DFT results

compound; symmetry; case; functional; remark; result
Se-doped AlSb (F-43m, 6.25% of Sb sites substituted, 1.1×10²¹ cm⁻³); -; periodic array of neutral dopants, at the undoped r2SCAN+rVV10 lattice, no spin-orbit coupling; TASK on r²SCAN geometries; "the same calculation in HSE06 missed its lab check; the sampled k-points may miss some valleys"; "optical mass m_opt with the donors replaced by host atoms and jellium at the same free-electron count 0.420 mₑ; unscreened plasma energy ħω_p of the undoped host at the same electron density in jellium 1.88 eV"
aqueous-phase reaction between S(O)2(OH)(OOH) and Si(GeH3)4 forming H2SO4 and Si(GeH3)3(OGeH3); -; undissociated molecules at 1 mol/L in pure water, no explicit solvent; PBE0-D3(BJ)/SMD//B3LYP-D4; checked against only a few measurements; ΔG_rxn at 25 °C -399.6 kJ mol⁻¹
alpha-GaN; -; substitutional As impurity at the N site paired with a substitutional Mg impurity at the Ga site, in its lowest form at each charge; DFT (r2SCAN); not checked against measurements; "lowest principal elastic dipole moment at charge 0 (positive sign: defect expands the lattice) 14.1 eV; intermediate eigenvalue of the elastic dipole tensor in charge state 0 (positive for lattice expansion) 27.0 eV; P1 in the 0 charge state (elastic dipole principal values ordered P1 ≥ P2 ≥ P3, positive for dilatation of the crystal) 27.0 eV"
HfF4(100); -; reaction Hf(SCH3)4* → Hf vacancy + Hf(SCH3)4(g) at a top Hf atom (originally bonded to 6 F), 1.52 nm² cell; RPBE//r²SCAN+rVV10; "not checked against measurements; a state may be metastable"; etch product desorption energy -0.44 eV
amorphous InGaZnO4 with 6.9 OH per nm²; -; "band of the bend of OH bonded to two Zn (the higher in wavenumber of 2 such; one mode per cell) at the reacting site after the step O-H* + O-AlMe2* → (O)2AlMe* + CH4 (earlier: AlMe3 monomer binds at O-H and loses Me as CH4), 1.2 nm² cell"; DFT-PBEsol; "such values missed their lab check in r2SCAN+rVV10; one small patch, and a learned potential made the glass; another conformer than in r2SCAN+rVV10; the product may have lower forms"; wave number (harmonic) 758 1/cm
3C-SiC; -; H interstitial, net spin 1 μB at charge 0 and 0 μB at charge -1, in a metastable form at charge 0; DFT (r2SCAN); "one charge is never the lowest (negative U); such values missed their lab check"; emission FWHM at 0 K for electron capture in charge state 0 0.41 eV
amorphous In-Zn oxide (In:Zn = 1:2); -; "O atom (bonded to 2 In and 2 Zn; 2.74 Å from the defect) at an O vacancy holding two H (charge +2; as one H on metal and a hydroxyl; the missing O was bonded to 2 In and 2 Zn; nearest metals In at 2.1 Å, Zn at 2.1 Å, Zn at 2.4 Å, In at 2.8 Å and Zn at 3.0 Å)"; LAK on r²SCAN geometries; "such values missed their lab check; a learned potential made the glass; the sign means little, as η is near 1"; ¹⁷O NMR quadrupolar coupling parameter C_Q 1.62 MHz
hydroxylated MgO(111) surface (13.1 bridging OH per nm²) after substitution of 13.1 OH per nm² with Br; -; 0.92 nm² cell; r²SCAN+rVV10; a rebuilt layer, which a real surface needn't reach; "valence band maximum of the slab's upper half relative to vacuum -7.28 eV; LUMO level of the upper half of the slab relative to vacuum -2.76 eV"
the reaction Ru(dmbd)(CO)3(g) + Al(CH3)3(g) → RuAl(s) + 9/4 CHCCCH(g) + 3 CO(g) + 29/4 H2(g); -; dmbd: 2,3-dimethylbutadiene; optB88-vdW//rev-vdW-DF2; this method missed its lab check, putting depositions too far uphill; "ΔE_elec of reaction 13.51 eV; reaction Gibbs energy at 200 °C with all gaseous species at partial pressures of 1 bar 5.26 eV; reaction Gibbs energy at 300 °C with all gaseous species at partial pressures of 1 bar 3.88 eV; reaction Gibbs energy at 400 °C with all gaseous species at partial pressures of 1 bar 2.50 eV"
alpha-quartz GeO2; -; substitutional Cd impurity at the Ge site; DD-RSH-CAM; -; "dNN(Cd–O) at q = +4 2.16 Å; Δr(Cd) from the lattice site, q = +4 2.36 Å; dNN(Cd–O) at q = +3 1.99 Å; Δr(Cd) from the lattice site, q = +3 2.12 Å; dNN(Cd–O) at q = +1 2.00 Å; Δr(Cd) from the lattice site, q = +1 1.60 Å"
Cu; Fm-3m; cleavage along a (111) plane doped with Sn at Cu sites, 2.01 Sn per nm² or 1 per 9 primitive cells of the plane, neutral cell, cut between atomic planes 2.06 Å apart; PBEsol on rescaled r²SCAN geometries; not checked against measurements; "change in unrelaxed cleavage energy per Sn atom with respect to the pristine crystal -1.05 eV; rigid-block cohesive strength estimated at the separation of maximum traction in r2SCAN 21.6 GPa; relative change in cohesive strength vs. the pure crystal (estimated at the r2SCAN peak-stress separation) -9.0 %"
reaction IrCp(CO)2* → IrCp(CO)* + CO* on Ir(111) precovered with 5.6 NH per nm²; -; 1.61 nm² cell; r²SCAN+rVV10//rev-vdW-DF2; "the same calculation in rev-vdW-DF2 missed its lab check on clean surfaces' barriers; the layer has a lower arrangement that the search missed; counts from the reactant's rearranged layer; the top may be too high, as its layer is in a higher form than the reactant's; the search may have missed a lower arrangement of the layer"; transition-state level on the energy profile, with the gas-phase reactant as zero -2.31 eV